formula	symmetry	case	method	result
ordered Zr0.5Ti0.5Si2	F222	-	GGA-PBE	V/N 15.5 Å³ per atom
covellite CuS	P63/mmc	(0001) surface, 22.0 Å film	BLYP	density of states N(E) averaged over approximately E_F ± 0.2 eV 0.282 states/eV per atom